Computed values

GaAl4P4As in Imm2, (100) surface, 5.8 Å film by N12-SX => computed band gap 0.90 eV
CsAsH₂ in Cm by SCAN+rVV10 (remark: doubtful) => hole mass (harmonic mean over directions) 2.203 m_e
TiMo2Ga2 in P4/mbm by DFT-LDA (remark: doubtful: it includes the strain energy of another functional's geometry) => energy of formation -0.26 eV per atom
Na₂SnBr₄ in Cmmm, neutral missing Br atom (V_Br) (5-fold site), periodic cell with 28 atoms by r2SCAN meta-GGA => net spin moment of the cell 1 μB, largest spin moment on one atom 0.379 μB
MgLa₂Ni₄Ge₃ in P4̄m2, neutral missing Ge atom (V_Ge) (4-fold site), periodic cell with 30 atoms by BEEF-vdW => density of states within about 0.4 eV of the Fermi level 0.770 states/eV per atom
PdPt3S4 in P42/m, Bi substituting for S, 1 in 16 by TASK => computed widest gap near the Fermi level 0.320 eV, computed gap between filled and empty levels 0.000 eV
CaScPt₂Al in I4̄m2, neutral H interstitial (Hᵢ), periodic cell with 25 atoms by r2SCAN meta-GGA => largest shift of a host atom 0.074 Å
Ca₂LaAl₉ in C2/m, neutral missing Ca atom (V_Ca), 36 atoms per supercell, pure elements as reference by r2SCAN meta-GGA => defect formation energy 2.16 eV